Simulation summary

Q: What does r²SCAN+U give for Tl2CdCoF6 (space group P2/m)?
A: The valence-band separation E_v1 − E_v2 within the VBM spin channel is 0.03 eV.

Q: What does r2SCAN give for TlSr3RhO6 (space group R-3c)?
A: The E_form is -2.16 eV/atom.

Q: What does r2SCAN give for HfAgAuZn (space group F-43m, #216)?
A: The unscreened free-carrier plasma energy ħω_p is 4.82 eV, the lowest volume plasmon energy E_p is 12.54 eV, the interband transition threshold is 0.47 eV, the plasmonic quality factor −ε_1/ε_2 at 633 nm is 0.41, the percentage of solar radiation absorbed by an opaque slab is 45 % and the daylight transmittance of a 10 nm film is 40 %.

Q: What does r2SCAN give for La5Co2Cu2 (space group Ima2, #46)?
A: The E_form is 0.01 eV/atom.

Q: What does r²SCAN+rVV10 give for K3TaPo3Se (space group R3m)?
A: The size of the Ta NMR quadrupolar coupling C_Q is 308 MHz, the frequency of the uppermost Ta NQR line is 65.9 MHz, the polonium electric field gradient (V_zz) is 12.7 ×10²¹ V/m², the quadrupole asymmetry parameter for polonium is 0.83, the selenium electric field gradient (V_zz) is -2.39 ×10²¹ V/m² and the quadrupole asymmetry parameter for selenium is 0.00.

Task: estimate the r2SCAN result for FeCo2Ni (space group P4/mmm).
Answer: Co–Co nearest-neighbor distance 2.46 Å and minimum iron–nickel bond distance d_min 2.46 Å

Task: estimate the r2SCAN result for SrCa3Rh (space group Pm, #6).
Answer: C11 32.9 GPa, C12 15.9 GPa, C13 12.5 GPa, C22 44.3 GPa, C23 18.2 GPa and C33 29.1 GPa

Q: What does r2SCAN give for In12Ga7Sn (space group R-3, #148)?
A: The average net Bader charge per In atom is 0.10 e, the average net Bader charge per Ga atom is -0.18 e and the average net Bader charge per Sn atom is 0.05 e.

Q: What does r2SCAN give for Sc3Zr3In (space group P63/m, #176)?
A: The Sc 3d contribution to N(E_F) in states per eV per Sc atom is 0.81, the Zr 4d contribution to N(E_F) in states per eV per Zr atom is 1.11, the In 5s contribution to N(E_F) in states per eV per In atom is 0.032 and the In 5p contribution to N(E_F) in states per eV per In atom is 0.34.

Q: What does r2SCAN give for Ca3Au2Ga9 (space group Immm, #71)?
A: The imaginary part of the interband dielectric function at 0.5 eV is 53, the imaginary part of the interband dielectric function at 0.75 eV is 48, the imaginary part of the interband dielectric function at 1 eV is 49, the imaginary part of the interband dielectric function at 1.25 eV is 45, the imaginary part of the interband dielectric function at 1.5 eV is 36 and the imaginary part of the interband dielectric function at 2 eV is 30.

Task: estimate the r²SCAN+U+rVV10 result for Cs2VCl6 (space group I4/mmm, #139).
Answer: E_form -1.83 eV/atom

Task: estimate the r2SCAN result for AcCdPO (space group P4/nmm, #129).
Answer: average net Bader charge per Ac atom 2.17 e, average net Bader charge per Cd atom 0.50 e, average net Bader charge per P atom -1.22 e and average net Bader charge per O atom -1.44 e